Computed values

Q: What does hybrid DFT (HSE06) give for CdZnGe2O6 [C2/c]?
A: The volume is 12.1 Å³/atom.

Task: estimate the DFT (r2SCAN) result for Ca4N2IBr [R-3m, no. 166].
Answer: electronic permittivity by r2SCAN 4.85

Q: What does hybrid DFT (HSE06) give for Ge2SbTe2I3 [R3m]?
A: The theoretical band gap is 1.51 eV.

Task: estimate the r²SCAN+rVV10 result for Ca3Cu2Al2As4 [R-3m, no. 166].
Answer: theoretical band gap 0.18 eV